DFT results

CaO3 [Aea2] / SevenNet-0+D3(BJ) (machine-learned potential) (remark: without LO-TO splitting) / highest Γ-point phonon frequency: 803 1/cm
ZrNbSb [I4/mmm], (100)-plane biaxial strain: +2% / r2SCAN (remark: without LO-TO splitting) / highest Γ-point phonon frequency: 239 1/cm
TlGa4AlSb6 [P3m1] / LDA (remark: without LO-TO splitting) / highest Γ-point phonon frequency: 325 1/cm
MgMn2Hg2Te5 [Imm2] / r2SCAN (remark: not the ground state; without LO-TO splitting) / highest Γ-point phonon frequency: 268 1/cm
BiInF4 [C2/c] / HSE06 (remark: without LO-TO splitting) / highest Γ-point phonon frequency: 488 1/cm
CsErS2 [R-3m] / PBEsol (remark: without LO-TO splitting) / highest Γ-point phonon frequency: 259 1/cm
SrCaCdTeO6 [Cm] / MACE-MPA-0+D3(BJ) (machine-learned potential) (remark: without LO-TO splitting) / highest Γ-point phonon frequency: 700 1/cm
Hf4IrAu [P4/mmm], +2% [001] uniaxial strain / r2SCAN (remark: without LO-TO splitting) / highest Γ-point phonon frequency: 177 1/cm
ZrPtPdIn [F-43m] / PBEsol (remark: without LO-TO splitting) / highest Γ-point phonon frequency: 167 1/cm
CsNaOsO4 [I-4], (100)-plane biaxial strain: -0.5% / r2SCAN (remark: without LO-TO splitting) / highest Γ-point phonon frequency: 899 1/cm
SrIrCuZn [R3m], -0.5% [1-100] uniaxial strain / HSE06 (remark: without LO-TO splitting) / highest Γ-point phonon frequency: 233 1/cm
Ca4PCl5 [C2/m], at the lattice parameters of Ca4PBr5 / r2SCAN (remark: without LO-TO splitting) / highest Γ-point phonon frequency: 279 1/cm
Cu2CdSiS2Se2 [Fmm2], at 2 GPa / r2SCAN (remark: without LO-TO splitting) / highest Γ-point phonon frequency: 478 1/cm
Ba6Se3TeS2 [C2/m], under biaxial strain of -3% in the (001) plane, other dimensions fixed / PBEsol (remark: without LO-TO splitting) / highest Γ-point phonon frequency: 204 1/cm
KLiBe2As2 [P-3m1] / PET-OMAD-S+D3(BJ) (machine-learned potential) (remark: doubtful: it relaxed to a cell whose proportions differ from the given one's by over 8%; without LO-TO splitting) / highest Γ-point phonon frequency: 551 1/cm
AgSb3S6 [C2/m] / LDA (remark: without LO-TO splitting) / highest Γ-point phonon frequency: 315 1/cm
Ti4Cr [I4/m], at the lattice parameters of V4Cr / PBEsol (remark: without LO-TO splitting) / highest Γ-point phonon frequency: 347 1/cm
half-Heusler ErPdSb / PET-OMat-S (machine-learned potential) (remark: without LO-TO splitting) / highest Γ-point phonon frequency: 145 1/cm
RuAl2 [I4/mmm] / PET-OMAD-S (machine-learned potential) (remark: without LO-TO splitting) / highest Γ-point phonon frequency: 430 1/cm
MgRhZn [Pm] / PET-MAD-S 1.6 (machine-learned potential) (remark: doubtful; without LO-TO splitting) / highest Γ-point phonon frequency: 321 1/cm
kesterite Cu2ZnSiS4 [I-4] / r2SCAN (remark: without LO-TO splitting) / highest Γ-point phonon frequency: 487 1/cm
YScPd2 [Fm-3m] / vdW-DF3-opt2 (remark: without LO-TO splitting) / highest Γ-point phonon frequency: 204 1/cm
ScTiO [P4/nmm] / MACE-MPA-0 (machine-learned potential) (remark: without LO-TO splitting) / highest Γ-point phonon frequency: 379 1/cm
Cs2GeCl5Br [I4mm], +1.6% [110] uniaxial strain, lateral dimensions fixed / PBEsol (remark: without LO-TO splitting) / highest Γ-point phonon frequency: 296 1/cm
Zr2SSe2Te [P3m1], at the lattice parameters of Sn2SSe2Te / rVV10 (remark: without LO-TO splitting) / highest Γ-point phonon frequency: 268 1/cm
Si4GeSn3 [P-43m] / PET-OMat-S (machine-learned potential) (remark: without LO-TO splitting) / highest Γ-point phonon frequency: 349 1/cm
Pt2CuAl3 [P-3m1] / PBEsol (remark: without LO-TO splitting) / highest Γ-point phonon frequency: 304 1/cm
KAgF2 [P6_3/mmc] / r2SCAN+D3(BJ) (remark: without LO-TO splitting) / highest Γ-point phonon frequency: 359 1/cm
Sr2AgGa3 [P-6m2] / SevenNet-0 (machine-learned potential) (remark: without LO-TO splitting) / highest Γ-point phonon frequency: 169 1/cm
Ba4Mg [I4/m] / PBEsol (remark: without LO-TO splitting) / highest Γ-point phonon frequency: 160 1/cm
Hf2TiSe6 [C2/m] / r2SCAN+rVV10 (remark: without LO-TO splitting) / highest Γ-point phonon frequency: 267 1/cm
Zr2OS [P6_3/mmc] / MACE-MPA-0 (machine-learned potential) (remark: without LO-TO splitting) / highest Γ-point phonon frequency: 340 1/cm